DFT results

r²SCAN predicts that a (1 0 1)-oriented CuAl2-type FeSn2 surface has a surface energy of 0.75 J/m².
r²SCAN predicts that a (1 1 1)-oriented AuFePd2 surface in P4/mmm has a surface energy of 1.45 J/m².
r²SCAN predicts that a (20-25)-oriented CoMn3Ta2 surface in R-3m has a surface energy of 2.88 J/m².
r²SCAN gives a (0 0 1)-oriented Co3MnSi4Sm2 surface in P-4m2 a surface energy of 1.73 J/m².
r²SCAN gives a (2 1 0)-oriented BH4Li surface in P42/n a surface energy of 0.15 J/m².
r²SCAN predicts that a (1 0 0)-oriented KNa2Sb surface in Fm-3m has a surface energy of 0.44 J/m².
r²SCAN predicts that a (1 0 2)-oriented Fe6Mn2Zr surface in I41/amd has a surface energy of 2.16 J/m².
r²SCAN predicts that a (11-20)-oriented AlNO4 surface in P61 (remark: may be polar) has a surface energy of 0.67 J/m².
r²SCAN gives the (101) surface of Mn2PtO6 in P42/mnm a surface energy of 1.80 J/m².
r²SCAN gives the (116) surface of ZrFe2Ge2 in I4/mmm a surface energy of 1.39 J/m².
r2SCAN+rVV10 predicts that a (2 2 1)-oriented Se2Sn surface in Pa-3 has a surface energy of 0.24 J/m².
r²SCAN gives a (1 0 0)-oriented Au2Bi2CeEuO12SrY surface in P1 (remark: may be polar) a surface energy of 0.79 J/m².